Simulation summary

a Ge dangling bond (backed by three Ge) near the interface of GeO2 on Ge(111), 0.8 Å into the Ge from interface 2 / HSE06 (remark: one site in one model; shallow levels aren't counted) / charge state of lowest formation energy with E<sub>F</sub> at the germanium valence band edge 0.00 e / thermodynamically stable charge state for E<sub>F</sub> at the Ge CBM -1 e